Calculated properties

- gas-phase dissociation AlMeCl2 → AlCl2 + CH3: ωB97M-V//ωB97X-D3(BJ) (remark: not checked against measurements) bond dissociation energy D_0 3.66 eV